{"formula": "tetragonal Ba₂Pt₄CuSn₃", "sg": "P4̄m2", "xc": "r²SCAN", "lightness (L*)": 78, "CIE a*": 1, "colour coordinate b*": 10, "CIE 1976 a,b chroma": 10}
{"formula": "cubic AgIn₂S₄", "sg": "Fd3̄m", "xc": "r²SCAN", "lightness (L*)": 41, "CIE a*": 0.00, "colour coordinate b*": -12, "CIE 1976 a,b chroma": 12}
{"formula": "orthorhombic Mg₆Pd₂Sn", "sg": "Immm", "xc": "r²SCAN", "lightness (L*)": 88, "CIE a*": 0.00, "colour coordinate b*": 3, "CIE 1976 a,b chroma": 3}
{"formula": "monoclinic Sc₃Pd₂Al₄", "sg": "C2/m", "xc": "r²SCAN", "lightness (L*)": 77, "CIE a*": 2, "colour coordinate b*": 10, "CIE 1976 a,b chroma": 10}
{"formula": "orthorhombic BaAg₃Ga", "sg": "Imma", "xc": "r²SCAN", "lightness (L*)": 82, "CIE a*": -3, "colour coordinate b*": 8, "CIE 1976 a,b chroma": 9}
{"formula": "monoclinic CuSeS", "sg": "P2/m", "xc": "r²SCAN", "lightness (L*)": 51, "CIE a*": 8, "colour coordinate b*": -13, "CIE 1976 a,b chroma": 15}
{"formula": "tetragonal NiRh₃Pt₄", "sg": "I4/mmm", "xc": "r²SCAN", "lightness (L*)": 89, "CIE a*": 0.00, "colour coordinate b*": 2, "CIE 1976 a,b chroma": 2}
{"formula": "La2Zn4InAl3", "sg": "P-4m2", "xc": "r²SCAN", "lightness (L*)": 80, "CIE a*": 2, "colour coordinate b*": -1, "CIE 1976 a,b chroma": 2}
{"formula": "Sc2Ni", "sg": "Pnma", "xc": "r²SCAN", "lightness (L*)": 75, "CIE a*": 1, "colour coordinate b*": 4, "CIE 1976 a,b chroma": 4}
{"formula": "tetragonal EuYTl₂", "sg": "P4/mmm", "xc": "r²SCAN", "lightness (L*)": 83, "CIE a*": -2, "colour coordinate b*": 3, "CIE 1976 a,b chroma": 3}
{"formula": "ScZr5Ru6", "sg": "Cmmm", "xc": "r²SCAN", "lightness (L*)": 76, "CIE a*": 4, "colour coordinate b*": 2, "CIE 1976 a,b chroma": 4}
{"formula": "ScW2", "sg": "Fd-3m", "xc": "r²SCAN", "lightness (L*)": 83, "CIE a*": -5, "colour coordinate b*": 2, "CIE 1976 a,b chroma": 6}